DFT results

gaseous SiMe2(OSiMe3)2, name: octamethyltrisiloxane; r2SCAN-D4//ωB97X-D3(BJ) (remark: this method's mean absolute error is over its lab check's limit); vertical ionization energy: 8.74 eV
IrSi [Pnma], (011) surface, outer planes as cut: Si2/Ir2/Ir2/Si2 at depths of 0.0/0.8/1.1/1.8 Å, axes: 5.6 × 3.3 × 6.3 Å; optB88-vdW//rev-vdW-DF2 (remark: not checked against measurements); surface energy σ: 1.67 J m⁻²
Si–C scission (cluster: Si(OSiH₃)₂(OH)-CH₃, model for: low-k OSG, etchant: HF, solvent: water), 3 further explicit waters, etchant at 1 mol/L, associative path; ωB97M-V/SMD//B3LYP-D4 (remark: this method missed its lab check); Gibbs free energy barrier at 25 °C (largest rise from the reactants or any preceding minimum): 171.7 kJ mol⁻¹; log10 of the Eyring rate constant per bond (s⁻¹) at 25 °C and 1 M etchant: -17.3; log_10 of the per-bond second-order Eyring rate constant (M⁻¹ s⁻¹) at 25 °C in the dilute limit: -17.3
RhSi [Pnma], 0.2 at.% excess Si; RPBE + dilute-defect thermodynamics (remark: the same calculation in r2SCAN missed its lab check on diffusion in compounds); E_a,eff for V_Si-mediated diffusion along [001] at 300 °C (formation + migration): 4.87 eV; apparent activation energy for diffusion parallel to c by the Si interstitial mechanism at 300 °C, formation and migration energies combined: 1.81 eV
bare cubic TaN(100), distorted, surface Ta atom (bonded to 5 N, and to Cl of the adsorbate; 0.7 Å below the adsorbate-free surface's top heavy atom) beside intact adsorbed SiMe3Cl, coverage 0.65 per nm²; RPBE ΔSCF on r2SCAN+rVV10 geometries (remark: its lab check passed, but had no case like this; the thin slab distorts; the surface is metastable, as it has a lower form; the slab is probably too thin, so it may be 0.4 eV off; its calibration, in a metal, may not carry over; at best metastable, as a reacted form is lower); binding energy E_b of the tantalum 4f7/2 level with respect to the Fermi energy after calibration to one experimental line: 23.84 eV
amorphous Al2O3 with 7.2 OH per nm², reaction O-H* + IiPr → O* and (IiPr·H)* (IiPr = 1,3-diisopropylimidazol-2-ylidene), 2.22 nm² cell; optB88-vdW//r2SCAN+rVV10 (remark: not checked against measurements; one patch of a glass that a learned potential made; the path is probably at a poor site; the slab has a lower form); reaction energy from the separated reactants to the adsorbed products: -2.13 eV
Os [P63/mmc], free-standing 1.73 nm thick (0001) film, 8 atomic layers, 300 K, current along [11-20]; RPBE on rescaled r2SCAN geometries (remark: not checked against measurements); ballistic electrical conductance per unit transverse length: 29.6 G₀/nm; area-specific ballistic conductance G_bal/A: 1.32 ×10¹⁵ S/m²; (G_bal/A)/(G_bal/A)_bulk: 1.13; relative conductivity σ/σ_bulk (constant-τ approximation, same τ for both): 1.00
O adatom layer on the (211) face of iridium, 1.09 nm² cell; RPBE//rev-vdW-DF2 (remark: the surface itself rearranges); mean energy of formation per adsorbate from O₂(g) at 18.3 per nm²: -0.78 eV
bcc Mo(211) with a single H adatom per supercell, 146 Å² surface cell; PBEsol + Boltzmann transport (remark: the same calculation in r2SCAN missed its lab check); diffuse scattering fraction 1 - p (0 for specular scattering): 0.491; excess resistivity × film thickness per surface, thick-film limit, mean over current directions: 5.47 μΩ cm nm; surface-scattering contribution to the resistivity–thickness product per surface, thick-film limit, current along [11̄1̄]: 4.55 μΩ cm nm; surface-scattering contribution to the resistivity–thickness product per surface, thick-film limit, current along [011̄]: 6.39 μΩ cm nm; cross section for diffuse scattering per defect: 9.4 Å²; increase in ρt over the clean surface, normalized to 1 defect per nm²: 1.04 μΩ cm nm
amorphous In-Ga-Zn oxide (In:Ga:Zn = 1:2:1), O atom (bonded to 3 In; 2.97 Å from the defect) at an O vacancy holding one H (charge +1; as H on metal; the missing O was bonded to 1 In, 2 Ga and 1 Zn; nearest metals Ga at 1.8 Å, Ga at 2.1 Å, In at 2.2 Å, Zn at 2.4 Å and Zn at 3.6 Å); r²SCAN (remark: such values missed their lab check; a learned potential made the glass); C_Q (e²qQ/h) of ¹⁷O: 5.83 MHz; EFG asymmetry parameter η: 0.15
gas-phase reaction Si(CH3)3(OCH3) + Si(OH)(OSiH3)3 → Si(OH)(CH3)3 + Si(OCH3)(OSiH3)3, second reactant: a molecular model of a lone silanol; surface modeled: silica; transition-state theory with Eckart tunneling on PBE0-D3(BJ)//ωB97X-D3(BJ) (remark: not checked against measurements; part of the path wasn't followed, so the barrier may be higher); log₁₀ of the second-order rate constant (cm³ molecule⁻¹ s⁻¹) in the infinite-pressure limit at 100 °C: -29.1; log₁₀ of the second-order rate constant (cm³ molecule⁻¹ s⁻¹) in the infinite-pressure limit at 200 °C: -26.9; log₁₀ of the second-order rate constant (cm³ molecule⁻¹ s⁻¹) in the infinite-pressure limit at 300 °C: -25.3; log₁₀ of the second-order rate constant (cm³ molecule⁻¹ s⁻¹) in the infinite-pressure limit at 400 °C: -24.2
SiOCN (amorphous, 11 at% H, model formula Si₄₀O₄₀N₁₈C₁₀H₁₄), reaction Si-C + NH3 → Si-NH2 + H-C of one molecule with one Si-C bond, at one 1.86 Å bond picked as typical, with the attacked Si bonded to 2 O, 1 N and 1 C, and the leaving C to 2 H and 2 Si at angles of 109°, 110° and 112° to the bond; transition-state theory on r2SCAN+rVV10 (remark: not checked against measurements; the glass is a bond-switching model; no tunnelling or back reaction); log10 of the attempt frequency in s⁻¹ at 25 °C, including the zero-point energy factor: 13.9; log₁₀ of the elementary-step rate constant in s⁻¹ once the molecule has reached the bond, at 400 °C: -6.1; log10 of the reaction rate per bond in s⁻¹ at 400 °C, in equilibrium with the gas at 1 bar: -9.4; log10 of the attempt frequency in s⁻¹ at 400 °C, including the zero-point energy factor: 12.7; log₁₀ of the elementary-step rate constant in s⁻¹ once the molecule has reached the bond, at 900 °C: 1.6; log10 of the reaction rate per bond in s⁻¹ at 900 °C, in equilibrium with the gas at 1 bar: -3.1
gas-phase dissociative ionization e⁻ + WF5(NEtMe) → WF5 + NEtMe⁺ (rearranged) + 2 e⁻; r2SCAN-D4//ωB97X-D3(BJ) (remark: not checked against measurements); thermochemical onset at 0 K: 8.62 eV
interstitial N at the coincidence interface of tetragonal MoSi2(110) with N-terminated TiN(111), one solute atom per 0.71 nm², matched at 4:9 surface cells, rotated by 0.1°, TiN strained by 0.9% and 0.6%; PBEsol (remark: the same calculation in r2SCAN missed its lab check; an idealized interface, with no sites tried inside the TiN; the fracture surfaces are metastable); solute-induced change in the work of separation per solute atom in the Rice-Wang model, solute on the TiN side after fracture (negative = embrittling): 0.37 eV
NiSrSi₃ [I4mm], r2SCAN structure; LAK + Boltzmann transport with a constant mean free path (remark: the same calculation in r2SCAN missed its lab check); weak-field ordinary Hall coefficient at 295 K with the magnetic field along the a axis: 0.617 ×10⁻¹⁰ m³/C; ordinary Hall resistivity per unit field ρ_H/B at 295 K for weak B along c (negative for electron-like conduction): 1.77 ×10⁻¹⁰ m³/C; ordinary R_H at 295 K (low-field limit, directional average, negative if electron-like): 1.00 ×10⁻¹⁰ m³/C
Pca2_1 Hf₀.₅Zr₀.₅O₂ (101) slab in vacuum (8 cation layers), polar axis c, Hf and Zr in alternate planes, with 3 H2O taken up on each face and 1 × (H⁺ taken off on the positive face and H⁺ added on the negative face) per 37 Å² cell; r2SCAN+rVV10 (remark: not checked against measurements); relaxation of the metal-layer spacing d_1,2 compared with the bulk crystal (first layer on the positive side of the polarization): -9.7 %; relaxation of the metal-layer spacing d_2,3 compared with the bulk crystal (first layer on the positive side of the polarization): 4.9 %; relaxation of the metal-layer spacing d_3,4 compared with the bulk crystal (first layer on the positive side of the polarization): -2.1 %; relaxation of the metal-layer spacing d_4,5 compared with the bulk crystal (first layer on the positive side of the polarization): 0.5 %; relaxation of the metal-layer spacing d_5,6 compared with the bulk crystal (first layer on the positive side of the polarization): -0.8 %; relaxation of the metal-layer spacing d_6,7 compared with the bulk crystal (first layer on the positive side of the polarization): 1.2 %